Calculated properties

Formula	Symmetry	Method	Volume [Å³ per atom]
Pd<sub>8</sub>Ga	No. 139	DFT (r2SCAN)	15